SrLa2Al2Ge4 [Cm] | vdW-DF-cx (remark: doubtful: it includes the strain energy of another functional's geometry) | energy of mixing from Sr3Al2Ge4 and La3Al2Ge4 in the C2/m structure: 27.80 meV/atom